According to DFT-HSE06, Br on S's site in 2H-MoS2 in P63/mmc has a distance between Br and its nearest neighbor Mo in the 0 charge state of 2.58 Å, a distance of the Br atom from the lattice site, charge 0 of 0.30 Å, a distance between Br and its nearest neighbor Mo in the -1 charge state of 2.65 Å and a distance of the Br atom from the lattice site, charge -1 of 0.32 Å.